[PBE0-D3(BJ)/SMD//B3LYP-D4 with no outer waters] the aqueous equilibrium [Bi(NH3)2(H2O)6]³⁺ + NH3 ⇌ [Bi(NH3)3(H2O)5]³⁺ + H2O (remark: the same calculation in ωB97M-V/SMD missed its lab check; the method's mean absolute error on like measurements is 10.0 log units): log10 of the binding constant at 25 °C = 4.9
[ωB97M-V/C-PCM//B3LYP-D4 with no outer waters] the aqueous equilibrium [Ag(C2O4)(H2O)2]⁻ + C2O4²⁻ ⇌ [Ag(C2O4)2]³⁻ + 2 H2O, ligand, in any protonation state: oxalate (remark: the same calculation in ωB97M-V/SMD missed its lab check): log10 of the binding constant at 25 °C = 5.4
[ωB97M-V/SMD//B3LYP-D4 with no outer waters] the aqueous equilibrium [Sc(H2O)7]³⁺ + C6H5O7³⁻ ⇌ [Sc(C6H5O7)(H2O)4] + 3 H2O, ligand, in any protonation state: citrate (remark: this method missed its lab check; the method's mean absolute error on like measurements is 9.3 log units): log10 of the binding constant at 25 °C = 31.5, standard Gibbs energy of reaction at 25 °C = -179.8 kJ/mol
[DLPNO-CCSD(T)/CBS//B3LYP-D4 plus ωB97M-V/SMD solvation with no outer waters] reaction [Pd(C3H4N2)(H2O)3]²⁺ + C3H4N2 ⇌ [Pd(C3H4N2)2(H2O)2]²⁺ + H2O in aqueous solution, ligand, in any protonation state: pyrazole (remark: the same calculation in ωB97M-V/SMD missed its lab check; the method's mean absolute error on like measurements is 9.5 log units): log10 of the binding constant at 25 °C = 9.8
[ωB97M-V/SMD//B3LYP-D4 with no outer waters] ligand exchange [Co(H2O)6]²⁺ + C5H7NO4²⁻ ⇄ [Co(C5H7NO4)(H2O)3]⁰ + 3 H2O in aqueous medium, ligand, in any protonation state: L-glutamate (remark: this method missed its lab check; the method's mean absolute error on like measurements is 9.3 log units): log10 of the binding constant at 25 °C = 20.3, standard Gibbs energy of reaction at 25 °C = -116.0 kJ/mol
[ωB97M-V/SMD//B3LYP-D4 with no outer waters] the aqueous equilibrium [Cr(C2H8N2)(H2O)4]³⁺ + C2H8N2 ⇌ [Cr(C2H8N2)2(H2O)2]³⁺ + 2 H2O, ligand, in any protonation state: ethylenediamine (remark: this method missed its lab check; the method's mean absolute error on like measurements is 9.3 log units): log10 of the binding constant at 25 °C = 15.9, standard Gibbs energy of reaction at 25 °C = -90.6 kJ/mol
[ωB97M-V/SMD//B3LYP-D4 with 12 explicit outer waters plus a DLPNO-CCSD(T) correction found without them] the aqueous equilibrium [Co(H2O)6]³⁺ + C3H3N2⁻ ⇌ [Co(C3H4N2)(OH)(H2O)4]²⁺ + H2O, ligand, in any protonation state: imidazole (remark: the same calculation in ωB97M-V/SMD missed its lab check; the method's mean absolute error on like measurements is 2.3 log units): log10 of the binding constant at 25 °C = 25.4
[r2SCAN-D4/SMD//B3LYP-D4 with no outer waters] reaction [Ba(H2O)9]²⁺ + C6H5O7³⁻ ⇌ [Ba(C6H5O7)(H2O)5]⁻ + 4 H2O in aqueous solution, ligand, in any protonation state: citrate (remark: the same calculation in ωB97M-V/SMD missed its lab check; the method's mean absolute error on like measurements is 10.1 log units): log10 of the binding constant at 25 °C = 12.1
[ωB97M-V/C-PCM//B3LYP-D4 with no outer waters] reaction [Cr(C6H4O2)(H2O)4]⁺ + C6H4O2²⁻ ⇌ [Cr(C6H4O2)2(H2O)2]⁻ + 2 H2O in aqueous solution, ligand, in any protonation state: catecholate (remark: the same calculation in ωB97M-V/SMD missed its lab check): log10 of the binding constant at 25 °C = 40.9
[r2SCAN-D4/SMD//B3LYP-D4 with 12 explicit outer waters] aqueous equilibrium [Ru(SO4)(H2O)5] + SO4²⁻ ⇌ [Ru(SO4)2(H2O)4]²⁻ + H2O, ligand, in any protonation state: sulfate (remark: the same calculation in ωB97M-V/SMD missed its lab check; the method's mean absolute error on like measurements is 2.9 log units): log10 of the binding constant at 25 °C = 3.2
[ωB97M-V/C-PCM//B3LYP-D4 with no outer waters] aqueous equilibrium [Bi(SO4)(H2O)6]⁺ + SO4²⁻ ⇌ [Bi(SO4)2(H2O)6]⁻, ligand, in any protonation state: sulfate (remark: the same calculation in ωB97M-V/SMD missed its lab check): log10 of the binding constant at 25 °C = 21.0
[LC-ωPBE-D3(BJ)/SMD//B3LYP-D4 with no outer waters] the aqueous equilibrium [Au(C3H4N2)(H2O)3]³⁺ + C3H4N2 ⇌ [Au(C3H4N2)2(H2O)2]³⁺ + H2O, ligand, in any protonation state: imidazole (remark: the same calculation in ωB97M-V/SMD missed its lab check; the method's mean absolute error on like measurements is 10.4 log units): log10 of the binding constant at 25 °C = 21.7
[ωB97M-V/SMD//B3LYP-D4 with no outer waters] substitution of C2H3O2⁻ for H2O in aqueous [Mn(H2O)6]³⁺ to form [Mn(C2H3O2)(H2O)5]²⁺, ligand, in any protonation state: acetate (remark: this method missed its lab check; the method's mean absolute error on like measurements is 9.3 log units): log10 of the binding constant at 25 °C = 18.9, standard Gibbs energy of reaction at 25 °C = -108.1 kJ/mol
[ωB97M-V/SMD//B3LYP-D4 with no outer waters] equilibrium [Y(H2O)8]³⁺ + C10H12N2O8⁴⁻ ⇌ [Y(C10H12N2O8)(H2O)2]⁻ + 6 H2O in aqueous solution, ligand, in any protonation state: ethylenediaminetetraacetate (remark: this method missed its lab check; the method's mean absolute error on like measurements is 9.3 log units): log10 of the binding constant at 25 °C = 49.2, standard Gibbs energy of reaction at 25 °C = -280.9 kJ/mol
[LC-ωPBE-D3(BJ)/SMD//B3LYP-D4 with no outer waters] aqueous-phase ligand substitution [Bi(NO3)(H2O)7]²⁺ + NO3⁻ → [Bi(NO3)2(H2O)4]⁺ + 3 H2O, ligand, in any protonation state: nitrate (remark: the same calculation in ωB97M-V/SMD missed its lab check; the method's mean absolute error on like measurements is 10.4 log units): log10 of the binding constant at 25 °C = 3.3
[PBE0-D3(BJ)/SMD//B3LYP-D4 with 12 explicit outer waters] aqueous-phase conversion of [Ti(H2O)6]³⁺ to [Ti(SO4)(H2O)5]⁺ by uptake of SO4²⁻ and loss of H2O, ligand, in any protonation state: sulfate (remark: the same calculation in ωB97M-V/SMD missed its lab check; the method's mean absolute error on like measurements is 3.3 log units): log10 of the binding constant at 25 °C = 6.5